Calculated properties

ordered Sn0.4Si0.1Ge0.5 in Cm by optB88-vdW → density of electronic states g(E) within roughly 0.4 eV on either side of the Fermi level 0.103 states/eV per atom
Pt2SSe3, sheet by HSE06 → theoretical max. energy gap near E_F 1.990 eV, theoretical HOMO-LUMO gap 1.990 eV
C1 Nb1 Ta1 in P3m1 by HSE06 (remark: doubtful: it includes the strain energy of another functional's geometry) → formation energy per atom -0.7 eV/atom
Bi1 La2 Pd4 Sb3 in P-4m2, Au atom occupying a Pd lattice site (site 2 of 3), 1 in 16 by BEEF-vdW (remark: doubtful: it includes the strain energy of another functional's geometry) → substitution energy E_sub 0.7 eV
La3 Sc1 Zn4 in P4/mmm, Zr atom occupying a Sc lattice site, 1 in 4 by LDA → density of electronic states g(E) within roughly 0.4 eV on either side of the Fermi level 0.956 states/eV per atom
ordered W0.5Mo0.5Ru3(10-11) slab in P-3m1, 8.3 Å film by LDA (remark: doubtful: it includes the strain energy of another functional's geometry) → specific surface energy 3.5 J/m²
Ca1 O2(010) slab in C2/c, 8.9 Å film by LDA → ionization potential 3.7 eV
Sc3CoIn in P63/mmc, (10-10) surface, 5.9 Å film by HSE06 → theoretical VBM–CBM gap 0.0 eV
Al1 Nb2 Pt9 in P4/mmm, Au atom occupying a Pt lattice site (site 3 of 4), 1 in 18 by r2SCAN+D3(BJ) → density of electronic states g(E) within roughly 0.4 eV on either side of the Fermi level 0.733 states/eV per atom
Rb1 Sb2 Tl1 Zn2 in P-3m1 by MS-B86bl → electron effective mass 0.05 m_0
MoIr3 in P63/mmc, (10-10) surface, 14.2 Å film by LDA → workfunction 4.8 eV
ordered Sb2Se1.5Te1.5, neutral Te-site vacancy (site 1 of 3) in a sheet, 20-atom cell, from the pure elements by r2SCAN+D4 (remark: doubtful: it includes the strain energy of another functional's geometry) → E_f 1.5 eV
Ta2MoAlN2 in P4/nmm, neutral Mo-on-Ta antisite (site 1 of 2), 48-atom cell, from the pure elements by r2SCAN+D3(BJ)-ATM+SOC (remark: doubtful: it includes the strain energy of another functional's geometry) → E_f 1.7 eV
ordered Cs0.5Rb0.5CdP in P-3m1, neutral Cs on the Rb site, 24-atom cell by GW (G0W0@r2SCAN) → theoretical max. energy gap near E_F 0.998 eV, theoretical HOMO-LUMO gap 0.998 eV
Sc5Si2As in Fmmm, neutral Sc vacancy (14-fold site), 32-atom cell by HSE06 → density of electronic states g(E) within roughly 0.4 eV on either side of the Fermi level 0.683 states/eV per atom
As1 Au1 Te1 in C2/m by optB86b-vdW (remark: doubtful: it includes the strain energy of another functional's geometry) → formation energy per atom 0.0 eV/atom